## regular Si-N bond near the interface of nitrided SiO$_{2}$ on the polar faces of 4H-SiC, 1.6 Å into the amorphous SiO2 from interface 1, the Si face, (0001), of 4H-SiC against nitrided SiO2, total charge 0, reaction: Si-N + HF → Si-F + H-N
RPBE results
remark: one path at one site in one model; may include a change elsewhere in the stack; not checked against measurements
energy of the initial state with respect to the neutral site plus free HF: 0.08 eV
transition-state energy relative to the isolated neutral site and gas-phase HF: 1.43 eV
relative energy of the final state (zero: separated neutral site and HF gas molecule): 0.27 eV